Crystal; Symmetry; Theory; Remark; Result
Ga2Si2O7; C2/c, monoclinic; HSE06 hybrid DFT; -; computed band gap 6.06 eV
ullmannite-type BiIrSe; -; HSE06 hybrid DFT; -; computed band gap 1.18 eV
orthorhombic Ca2Si; -; r2SCAN+rVV10 with independent particles and HSE06's gap, where absorption reaches 1 per μm; 0.44 eV above the gap; photon energy at which absorption reaches 1 per μm 1.11 eV
(1 1 0)-oriented Rb2AlH2F3 surface; Cmmm, orthorhombic; r2SCAN meta-GGA; may be polar; surface energy 0.91 J/m²
(3 3 1)-oriented BaBi3 surface; Pm-3m, cubic; r2SCAN+rVV10; -; surface energy 0.50 J/m²
Pb2TiO4; P42/mbc, tetragonal; r2SCAN, of the electrons alone, at long wavelengths; -; "birefringence 0.048; refractive index 2.408"
Hf2Zr3N4; P-3m1, trigonal; r2SCAN meta-GGA; -; "ratio of the second-greatest to the greatest of the three principal plasma energies 1; share of sunlight that a flat surface absorbs 36 %; transmittance of daylight through a film 10 nm thick 44 %; plasmonic quality −ε1/ε2 at 633 nm 0.82; reflectance at 633 nm 62 %; contrast of the reflectance between polarisations at 633 nm 12 points"
Sc4Ru7Ge6; Im-3m, cubic; r2SCAN, from the optical spectrum; -; plasma energy of the free electrons 2.26 eV
LuFe2Al10; Cmcm, orthorhombic; r2SCAN meta-GGA; -; formation energy -0.29 eV per atom
MgCd2S3; Cmc21, orthorhombic; a model fitted to full electron-phonon transport (PBEsol, on bands fitted to HSE06's, with spin-orbit coupling); -; best power factor with holes, as a mean over directions, by a model fitted to full matrix elements 7.7 μW/(cm K²)
In2Ga4O9; P-3c1, trigonal; r2SCAN+rVV10; -; "free path beyond which half of the heat is carried at 300 K by the Boltzmann equation in r2SCAN 48.4 nm; share of the heat-carrying phonons' scattering that is by four-phonon collisions at 300 K by the Boltzmann equation in r2SCAN 5.3 %"
(10-11)-oriented HfTiAl surface; P63/mmc, hexagonal; r2SCAN meta-GGA; -; surface energy 2.20 J/m²